First-principles data

The etch step (*Si)SiF3 + H2O(g) → *SiH + SiF3(OH)(g) (H2O breaking the last Si-Si back bond; once the site has reacted with 2 HF) on Si(100)-(2×1), with one H on each dimer atom (1.18 nm² cell) was studied in r²SCAN+rVV10 (remark: not checked against measurements), where its pre-reaction adsorption energy, negative for a bound state equals -0.26 eV, its overall reaction energy, separated reactants to separated products equals -1.13 eV, its reaction energy before product desorption, relative to the separated reactants equals -1.51 eV and its energy of the desorbed gaseous product relative to its adsorbed state equals 0.37 eV.
Within HSE06-D3(BJ)//r²SCAN+rVV10, the etch step (*O)SiF3 + CF2(g) → SiF3-CF2-*O (CF2 inserting into the Si-O back bond; once the site has reacted with 2 HF) on amorphous SiO2 with 4.1 OH per nm² (at a site where one Si atom starts bonded to F at 1.56, F at 1.57, F at 1.57, O at 1.60 Å, 1.45 nm² cell) (remark: not checked against measurements; one patch of a glass that a learned potential made; one site of one small amorphous model; the surface is metastable, as it has a lower form) is found to have a pre-reaction adsorption energy, negative for a bound state of -0.38 eV, a reaction energy relative to the separated reactants of -0.87 eV and a product energy relative to the isolated reactants, at the most favourable site found of -0.93 eV.